DFT results

## ordered Ba₀.₅Sr₀.₅Ti₀.₅Hf₀.₅O₃ (I-4)
GGA-PBEsol results
remark: doubtful: the cell and its end members may not have kept one structure
enthalpy of mixing ΔH_mix from the I4/m end members Sr₂TiHfO₆ and Ba₂TiHfO₆: 8.707 meV atom⁻¹